{"formula": "the reaction Ir(C2H4)2(Cp)* → Ir(cyclo[CCHCHCHCH])(C2H4)2* + H* on Ir(111) precovered with 5.6 CO per nm²", "case": "1.61 nm² cell", "xc": "harmonic transition-state theory on r²SCAN+rVV10//rev-vdW-DF2", "remark": "the same calculation in rev-vdW-DF2 missed its lab check on clean surfaces' barriers; may be too fast, as any rise to the separated fragments isn't counted", "log10(k1/s⁻¹), forward step, T = 200 °C": 10.6, "log10(k1/s⁻¹), forward step, T = 300 °C": 11.0, "log10(k1/s⁻¹), forward step, T = 400 °C": 11.3}
{"formula": "the reaction Mo((CH3)3CN)2(N(CH3)2)2* → Mo(CH3C(CH2)(CH3)N)((CH3)3CN)(N(CH3)2)2* + H* on Mo(321) precovered with 7.8 H per nm²", "case": "1.67 nm² cell", "xc": "harmonic transition-state theory on RPBE//rev-vdW-DF2", "remark": "may be too fast, as any rise to the separated fragments isn't counted; the reactant is unbound in this method, so this means little", "log10(k1/s⁻¹), forward step, T = 200 °C": 7.0, "log10(k1/s⁻¹), forward step, T = 300 °C": 8.0, "log10(k1/s⁻¹), forward step, T = 400 °C": 8.7}
{"formula": "the reaction RuCl4* → RuCl3* + Cl* on Ru(0001) precovered with 15.7 Zn per nm²", "case": "1.02 nm² cell", "xc": "harmonic transition-state theory on rev-vdW-DF2", "remark": "this method missed its lab check on clean surfaces' barriers; may be too fast, as any rise to the separated fragments isn't counted", "log10(k1/s⁻¹), forward step, T = 200 °C": 6.9, "log10(k1/s⁻¹), forward step, T = 300 °C": 8.1, "log10(k1/s⁻¹), forward step, T = 400 °C": 9.0, "log10 γ at 300 °C, γ = reaction probability per gas-surface collision": 0.0}
{"formula": "Rh(acac)3* → Rh(CH₃C(O)CHC(CH₂)O)(acac)2* + H* step on rhodium (211) bearing 5.6 adsorbed NH per nm²", "case": "1.78 nm² cell, acac: acetylacetonate", "xc": "harmonic transition-state theory on rev-vdW-DF2", "remark": "this method missed its lab check on clean surfaces' barriers; may be too fast, as any rise to the separated fragments isn't counted", "log10(k1/s⁻¹), forward step, T = 200 °C": 5.8, "log10(k1/s⁻¹), forward step, T = 300 °C": 6.8, "log10(k1/s⁻¹), forward step, T = 400 °C": 7.5}
{"formula": "the reaction CHC* → C2* + H* on Al-terminated NiAl(100)", "xc": "harmonic transition-state theory on optB88-vdW//rev-vdW-DF2", "remark": "the same calculation in rev-vdW-DF2 missed its lab check on barriers", "log10(k1/s⁻¹), forward step, T = 200 °C": 1.9, "log10(k1/s⁻¹), forward step, T = 300 °C": 3.9, "log10(k1/s⁻¹), forward step, T = 400 °C": 5.3, "log10 of the reverse rate coefficient in s⁻¹ per surface site at 300 °C, for unit coverages of the reacting species": 4.1}
{"formula": "CH₂C(O)CHC(CH₂)O(a) → CH₂C(O)CHC(CH)O(a) + H(a) on RuAl(110)-Al/Ru", "xc": "harmonic transition-state theory on r²SCAN+rVV10//rev-vdW-DF2", "remark": "the same calculation in rev-vdW-DF2 missed its lab check on barriers; the slab's lower magnetic state isn't used", "log10(k1/s⁻¹), forward step, T = 200 °C": 12.2, "log10(k1/s⁻¹), forward step, T = 300 °C": 12.4, "log10(k1/s⁻¹), forward step, T = 400 °C": 12.5, "log10 of the reverse rate coefficient in s⁻¹ per surface site at 300 °C, for unit coverages of the reacting species": 8.1}
{"formula": "Si₂H₆* → SiH₃SiH₂* + H* reaction on dmap-precovered (1.9 dmap/nm²) NiSi(111) with Ni/Si termination", "case": "1.54 nm² cell, dmap: 1-dimethylamino-2-propoxide", "xc": "harmonic transition-state theory on rev-vdW-DF2", "remark": "this method missed its lab check on clean surfaces' barriers; an adsorbed state may be short-lived; the layer has a lower arrangement that the search missed; the surface itself rearranges", "log10(k1/s⁻¹), forward step, T = 200 °C": 12.8, "log10(k1/s⁻¹), forward step, T = 300 °C": 12.8, "log10(k1/s⁻¹), forward step, T = 400 °C": 12.9}
{"formula": "reaction Al(N(CH3)2)* + H* → Al* + HN(CH3)2* on Al-terminated D023-ZrAl3(110)", "xc": "harmonic transition-state theory on r²SCAN+rVV10//rev-vdW-DF2", "remark": "the same calculation in rev-vdW-DF2 missed its lab check on barriers; the saddle is only one stage's, and another may be higher; DFT didn't follow the whole path", "base-10 logarithm of the per-site forward rate constant in s⁻¹ at 200 °C and unit coverages": -4.1, "base-10 logarithm of the per-site forward rate constant in s⁻¹ at 300 °C and unit coverages": -0.8, "base-10 logarithm of the per-site forward rate constant in s⁻¹ at 400 °C and unit coverages": 1.5, "log10 of the reverse rate coefficient in s⁻¹ per surface site at 300 °C, for unit coverages of the reacting species": 0.2}
{"formula": "reaction AlH2(Me-amd)* → AlH2* + Me-amd* on Al/Cu-terminated η2-CuAl(001) (axes b < c < a)", "case": "Me-amd: N,N'-dimethylacetamidinate", "xc": "harmonic transition-state theory on rev-vdW-DF2", "remark": "this method missed its lab check on barriers", "log10(k1/s⁻¹), forward step, T = 200 °C": 9.7, "log10(k1/s⁻¹), forward step, T = 300 °C": 10.5, "log10(k1/s⁻¹), forward step, T = 400 °C": 11.1, "log10 of the reverse rate coefficient in s⁻¹ per surface site at 300 °C, for unit coverages of the reacting species": 8.3, "log10 γ at 300 °C, γ = reaction probability per gas-surface collision": 0.0}